CoNi3Fe2 [P3m1] by PBEsol => net moment 1.4 μB/atom
Mo2Cr2C3 [C2/m] by revTPSS => density of states within about 0.2 eV of the Fermi level 0.683 states/eV per atom
rhombohedral Zr2Ti2Ru3N7 [R3m, No. 160], (0001) biaxial strain, ε∥ = -1.5%, ε⊥ = 0 by HSE06 => calculated band gap 0.0 eV
tetragonal Zn7CuO8 [P4/mmm, No. 123] by r2SCAN => bulk modulus 194 GPa
cubic Ta3Ni [Pm-3n, No. 223] by PBEsol => Poisson's ratio (Hill average) 0.296, longitudinal speed of sound in a polycrystal 4.768 km/s, transverse speed of sound in a polycrystal 2.564 km/s, elastic Debye temperature 338.4 K
Au2SnBi [P3m1] by PET-OMat-S (machine-learned potential) => energy of formation -0.1 eV/atom
rhombohedral V2Mn3Co [R-3m, No. 166] by SevenNet-0 (machine-learned potential) => elastic constant C44 42.74 GPa, Poisson's ratio (Hill average) 0.379, longitudinal speed of sound in a polycrystal 6.477 km/s, transverse speed of sound in a polycrystal 2.864 km/s, elastic Debye temperature 425.1 K
AuCu2In2 [I4mm] by rMS-RPBEl (remark: doubtful: it includes the strain energy of another functional's geometry) => energy of formation 0.0 eV/atom
trigonal ordered Si1.5Sn0.5C [P3m1, No. 156] by r2SCAN-L => density of states within about 0.4 eV of the Fermi level 0.109 states/eV per atom
Li3MgRe2Pd18 [I4mm] by r2SCAN+rVV10 => calculated band gap 0.0 eV
tetragonal Ru2RhNiAl4 [P4mm, No. 99] by HSE06 (remark: without LO-TO splitting) => top optical phonon 409 cm-1
monoclinic C6H8Cl2N2Ni [P2/c, No. 13] by LDA (remark: doubtful: it includes the strain energy of another functional's geometry) => energy of formation -0.4 eV/atom
TaZn2 [Fd-3m] by PBEsol => Poisson's ratio (Hill average) 0.246, longitudinal speed of sound in a polycrystal 5.088 km/s, transverse speed of sound in a polycrystal 2.952 km/s, elastic Debye temperature 401.7 K
MgCoO2 [P4/mmm] by HSE06 (remark: not the ground state; doubtful) => calculated band gap 1.3 eV
hexagonal Ru9Co [P-6m2, No. 187] by PBEsol => volume 13 Å³/atom
Ba2SrRuSe6 [I4/m] by PBEsol => volume 28 Å³/atom